r2SCAN run on InAs(001)–ScSi interface finished: interfacial energy = -0.771 J/m2
r2SCAN run on ZnS(110)–Mo interface finished: interfacial energy = 1.21 J/m2
r2SCAN run on TiC on GaP(001) finished: interfacial energy = 0.419 J/m2
r2SCAN run on In2AsP(001)–RhSi interface finished: interfacial energy = 1.23 J/m2
r2SCAN run on Mo on InGaAs2(001) finished: interfacial energy = 1.26 J/m2
r2SCAN run on Tb on GaP(001) finished: interfacial energy = -3.00 J/m2
r2SCAN run on Si(001)–Rh interface finished: interfacial energy = -3.94 J/m2
r2SCAN run on Si(110)–ZrN interface finished: interfacial energy = 1.65 J/m2